First-principles data

compound & case & method & remark & E$_{seg}$ at the most favorable segregation site, relative to a substitutional site in bulk Cu (negative if bound) [eV] \\
\hline
sigma-5 (210)[001] symmetric tilt grain boundary in fcc Cu with Cr impurity & 1 solute atom per 0.86 nm² & PBEsol & the same calculation in r2SCAN missed its lab check & -0.21 \\